Computed values

* Ag at the fcc Cu Σ27(115)[11̄0] symmetric tilt grain boundary, substituting on the most open Cu site, one solute atom per 1.00 nm²: r2SCAN (remark: this method missed its lab check) E_seg relative to a substitutional site in bulk Cu (negative if bound) -0.49 eV